When the isolated neutral Si–Ba diatomic system (lowest electronic state found, relative to the separate atoms) is calculated with scalar-relativistic r2SCAN (remark: not checked against measurements), the interatomic potential at 0.6 Å is 836.7 eV, the interatomic potential at 0.7 Å is 506.7 eV, the interatomic potential at 0.8 Å is 320.0 eV, the interatomic potential at 0.9 Å is 214.1 eV, the interatomic potential at 1 Å is 149.6 eV and the interatomic potential at 1.1 Å is 106.4 eV.
When the isolated neutral Cr–Os diatomic system (lowest electronic state found, relative to the separate atoms) is calculated with scalar-relativistic PBE0 (remark: not checked against measurements; lacks spin-orbit coupling, which matters here), the interatomic potential at 1 Å is 128.9 eV, the interatomic potential at 1.1 Å is 75.44 eV, the interatomic potential at 1.2 Å is 43.16 eV, the interatomic potential at 1.3 Å is 23.81 eV, the interatomic potential at 1.4 Å is 12.48 eV and the interatomic potential at 1.5 Å is 5.819 eV.
When the isolated neutral B–Hg diatomic system (lowest electronic state found, relative to the separate atoms) is calculated with scalar-relativistic CCSD(T) (remark: not checked against measurements), the interatomic potential at 1.8 Å is 1.080 eV, the interatomic potential at 2 Å is 0.197 eV and the interatomic potential at 2.2 Å is -0.093 eV.
We ran scalar-relativistic CCSD(T) on an isolated pair of neutral O and Ca atoms (lowest electronic state found, relative to the separate atoms) (remark: not checked against measurements) and found that its interatomic potential at 0.35 Å is 1032.1 eV, its interatomic potential at 0.4 Å is 753.2 eV, its interatomic potential at 0.45 Å is 566.6 eV, its interatomic potential at 0.5 Å is 428.3 eV, its interatomic potential at 0.6 Å is 238.6 eV and its interatomic potential at 0.7 Å is 131.5 eV.